- Ru₂Pt₃ (R-3m): r2SCAN meta-GGA free-carrier plasma energy without interband screening 7.62 eV, smallest principal Drude plasma energy ħω_p 5.09 eV, quasi-static Q_LSPR (−ε1/ε2) at 633 nm 1.2, total solar absorptance of an opaque surface 19 %, luminous transmittance T_lum for a 10 nm thin film 12 %, width of the photon-energy range with hyperbolic dispersion 0.00 eV
- GdCuAl (P-62m): r2SCAN meta-GGA (remark: metallic, and in good metals electrons carry most of the heat) Pugh's ratio B/G 1.77, compressional wave velocity 4.58 km s⁻¹, shear-wave speed cs 2.60 km s⁻¹, Debye sound velocity vD 2.89 km s⁻¹, TD 321 K, minimum phonon thermal conductivity 0.76 W m-1 K-1
- Nb₄Mo₃Rh (Pmmm): r2SCAN meta-GGA elastic stiffness C11 370 GPa, elastic stiffness C12 153 GPa, elastic stiffness C13 155 GPa, elastic stiffness C22 328 GPa, elastic stiffness C23 197 GPa, elastic stiffness C33 327 GPa
- La₂Au₃Ga₂ (Cmcm): r2SCAN meta-GGA density of states at the Fermi level with spin-orbit coupling 0.58 per eV per atom